the reaction SiClN(CH3)2* → SiN(CH3)2* + Cl* on Si-terminated hexagonal MoSi2(10-11) by harmonic transition-state theory on optB88-vdW//rev-vdW-DF2 (remark: the same calculation in rev-vdW-DF2 missed its lab check on barriers) -> log10 of the rate constant of the forward reaction in s⁻¹ at 200 °C 7.8, log10 of the rate constant of the forward reaction in s⁻¹ at 300 °C 8.8, log10 of the rate constant of the forward reaction in s⁻¹ at 400 °C 9.5, log10 of the backward rate constant in site⁻¹ s⁻¹ at 300 °C and unit coverages 5.3
amorphous Ga2O3, Ga atom (neighbours O at 1.81, 1.84, 1.86 and 1.95 Å; H at 1.94 Å; nearest metal Ga at 3.18 Å; 1.94 Å from the defect) at interstitial H (charge 0; as H on metal; nearest metals Ga at 1.8 Å, Ga at 1.9 Å, Ga at 2.4 Å, Ga at 2.9 Å and Ga at 3.0 Å) by DFT-r2SCAN (remark: a learned potential made the glass; the structure isn't a minimum in HSE06; this form is never the stable one in HSE06) -> spin-up minus spin-down s-electron count in the atomic PAW sphere -0.002 electrons, l = 1 projected spin population in the atom's PAW augmentation sphere -0.002 electrons, d-orbital spin population in the atom's PAW sphere 0.006 electrons